Formula; Symmetry; Theory; Result
CrB-type ScSi; -; LDA; DOS near E_F (about ±0.4 eV) 0.548 states/eV per atom
Mn2FeCoAs8; C2/m, monoclinic; rVV10; "DOS near E_F (about ±0.4 eV) 0.476 states/eV per atom; spin polarization near the Fermi level -34.58 %; largest on-site spin moment 0.841 μ_B"